crystal & symmetry & theory & remark & result \\
\hline
Rh3Si4 & Pnma, #62 & r2SCAN+rVV10//rev-vdW-DF2 & - & harmonic enthalpy of formation at 298 K -0.740 eV/atom \\
CuO & P4_2/mmc, #131 & RPBE//rev-vdW-DF2 & not checked against measurements; open d shells are described poorly without a U & harmonic enthalpy of formation at 298 K (from solid Cu and O2 gas at 1 bar) -0.443 eV/atom \\
Magnéli phase Ti4O7 & - & rev-vdW-DF2 & not checked against measurements; open d shells are described poorly without a U & harmonic enthalpy of formation at 298 K (from solid Ti and O2 gas at 1 bar) -3.152 eV/atom \\
CoF2 & P4_2/mnm, #136 & optB88-vdW//rev-vdW-DF2 & not checked against measurements; open d shells are described poorly without a U & harmonic enthalpy of formation at 298 K (from solid Co and F2 gas at 1 bar) -1.904 eV/atom \\
Ta3Br7 & Cmce, #64 & optB88-vdW//rev-vdW-DF2 & not checked against measurements & harmonic enthalpy of formation at 298 K (from solid Ta and Br2 gas at 1 bar) -1.156 eV/atom \\
D023 ZrAl3 & - & RPBE//rev-vdW-DF2 & - & harmonic enthalpy of formation at 298 K -0.478 eV/atom \\
Mo4P3 & Pnma, #62 & RPBE//rev-vdW-DF2 & not checked against measurements & harmonic enthalpy of formation at 298 K (from solid Mo and black phosphorus) -0.554 eV/atom \\
CrB-type ZrAl & Cmcm & optB88-vdW//rev-vdW-DF2 & - & harmonic enthalpy of formation at 298 K -0.471 eV/atom \\
Nb3B2 & P4/mbm, #127 & rev-vdW-DF2 & not checked against measurements & harmonic enthalpy of formation at 298 K -0.672 eV/atom \\
CoSb2-type RhP2 & - & optB88-vdW//rev-vdW-DF2 & not checked against measurements & harmonic enthalpy of formation at 298 K (from solid Rh and black phosphorus) -0.649 eV/atom \\
C14 ZrAl2 & - & optB88-vdW//rev-vdW-DF2 & - & harmonic enthalpy of formation at 298 K -0.533 eV/atom \\
tetragonal WSi2 & I4/mmm & optB88-vdW//rev-vdW-DF2 & - & harmonic enthalpy of formation at 298 K -0.181 eV/atom \\
ZnBr2 & I4_1/acd, #142 & RPBE//rev-vdW-DF2 & not checked against measurements & harmonic enthalpy of formation at 298 K (from solid Zn and Br2 gas at 1 bar) -0.895 eV/atom \\
VF4 & P2_1/c, #14 & RPBE//rev-vdW-DF2 & not checked against measurements; has imaginary modes; open d shells are described poorly without a U & harmonic enthalpy of formation at 298 K (from solid V and F2 gas at 1 bar) -2.696 eV/atom \\
rhombohedral B13C2 & - & RPBE//rev-vdW-DF2 & not checked against measurements & harmonic enthalpy of formation at 298 K -0.081 eV/atom \\
Magnéli phase Ti6O11 & - & r2SCAN+rVV10//rev-vdW-DF2 & not checked against measurements; has imaginary modes; its phonons are doubtful; open d shells are described poorly without a U; a lower electronic state may exist & harmonic enthalpy of formation at 298 K (from solid Ti and O2 gas at 1 bar) -3.343 eV/atom \\
NiP & Pbca & rev-vdW-DF2 & not checked against measurements & harmonic enthalpy of formation at 298 K (from solid Ni and black phosphorus) -0.457 eV/atom \\
rhombohedral B4C & R-3m, #166 & rev-vdW-DF2 & not checked against measurements & harmonic enthalpy of formation at 298 K -0.047 eV/atom \\
Nb2F5 & Im-3m, #229 & optB88-vdW//rev-vdW-DF2 & not checked against measurements; has imaginary modes; open d shells are described poorly without a U & harmonic enthalpy of formation at 298 K (from solid Nb and F2 gas at 1 bar) -2.921 eV/atom \\
ScBr3 & R-3, #148 & RPBE//rev-vdW-DF2 & not checked against measurements; has imaginary modes & harmonic enthalpy of formation at 298 K (from solid Sc and Br2 gas at 1 bar) -1.699 eV/atom \\
B27 TiSi & - & optB88-vdW//rev-vdW-DF2 & - & harmonic enthalpy of formation at 298 K -0.695 eV/atom \\
hexagonal Ni2P & - & RPBE//rev-vdW-DF2 & not checked against measurements & harmonic enthalpy of formation at 298 K (from solid Ni and black phosphorus) -0.463 eV/atom \\
NbBr4 & C2/m, #12 & rev-vdW-DF2 & not checked against measurements & harmonic enthalpy of formation at 298 K (from solid Nb and Br2 gas at 1 bar) -1.149 eV/atom \\
RhF5 & P2_1/c, #14 & rev-vdW-DF2 & not checked against measurements; open d shells are described poorly without a U & harmonic enthalpy of formation at 298 K (from solid Rh and F2 gas at 1 bar) -1.395 eV/atom \\
nickelphosphide (Ni3P) & - & RPBE//rev-vdW-DF2 & not checked against measurements & harmonic enthalpy of formation at 298 K (from solid Ni and black phosphorus) -0.427 eV/atom \\
cubic NiP2 & Pa-3, #205 & rev-vdW-DF2 & not checked against measurements & harmonic enthalpy of formation at 298 K (from solid Ni and black phosphorus) -0.425 eV/atom \\
tetragonal Zn3P2 & - & rev-vdW-DF2 & not checked against measurements & harmonic enthalpy of formation at 298 K (from solid Zn and black phosphorus) -0.190 eV/atom \\
ZrP2 & Pnma, #62 & RPBE//rev-vdW-DF2 & not checked against measurements & harmonic enthalpy of formation at 298 K (from solid Zr and black phosphorus) -0.984 eV/atom \\
NbZn16 & Cmcm, #63 & r2SCAN+rVV10//rev-vdW-DF2 & not checked against measurements & harmonic enthalpy of formation at 298 K -0.055 eV/atom \\
Pt5P2 & C2/c, #15 & r2SCAN+rVV10//rev-vdW-DF2 & not checked against measurements & harmonic enthalpy of formation at 298 K (from solid Pt and black phosphorus) -0.433 eV/atom \\
γ-brass Ir2Zn11 & - & r2SCAN+rVV10//rev-vdW-DF2 & not checked against measurements & harmonic enthalpy of formation at 298 K -0.221 eV/atom \\
Ni3Al4 & Ia-3d & r2SCAN+rVV10//rev-vdW-DF2 & - & harmonic enthalpy of formation at 298 K -0.641 eV/atom \\